Au3GaTh2 in Pmm2, No. 25 by r2SCAN → orbital-resolved DOS at EF for Th 6d (eV⁻¹ per Th atom) 0.83, orbital-resolved DOS at EF for Th 5f (eV⁻¹ per Th atom) 0.30, orbital-resolved DOS at EF for Au 5d (eV⁻¹ per Au atom) 0.063, orbital-resolved DOS at EF for Ga 4s (eV⁻¹ per Ga atom) 0.035, orbital-resolved DOS at EF for Ga 4p (eV⁻¹ per Ga atom) 0.45
BiCa2Sb in R3m, No. 160 by r2SCAN+rVV10 → orbital-resolved DOS at EF for Ca 3d (eV⁻¹ per Ca atom) 0.049, orbital-resolved DOS at EF for Bi 6s (eV⁻¹ per Bi atom) 0.004, orbital-resolved DOS at EF for Bi 6p (eV⁻¹ per Bi atom) 0.16, orbital-resolved DOS at EF for Sb 5s (eV⁻¹ per Sb atom) 0.010, orbital-resolved DOS at EF for Sb 5p (eV⁻¹ per Sb atom) 0.081
Ba2Ga3PdPt4 in P-4m2, No. 115 by r2SCAN → orbital-resolved DOS at EF for Ba 5d (eV⁻¹ per Ba atom) 0.34, orbital-resolved DOS at EF for Pd 4d (eV⁻¹ per Pd atom) 0.33, orbital-resolved DOS at EF for Pt 5d (eV⁻¹ per Pt atom) 0.28, orbital-resolved DOS at EF for Ga 4s (eV⁻¹ per Ga atom) 0.073, orbital-resolved DOS at EF for Ga 4p (eV⁻¹ per Ga atom) 0.42
Sc2RuIrGa4 in Amm2 by r2SCAN → orbital-resolved DOS at EF for Sc 3d (eV⁻¹ per Sc atom) 0.78, orbital-resolved DOS at EF for Ru 4d (eV⁻¹ per Ru atom) 0.93, orbital-resolved DOS at EF for Ir 5d (eV⁻¹ per Ir atom) 0.50, orbital-resolved DOS at EF for Ga 4s (eV⁻¹ per Ga atom) 0.034, orbital-resolved DOS at EF for Ga 4p (eV⁻¹ per Ga atom) 0.36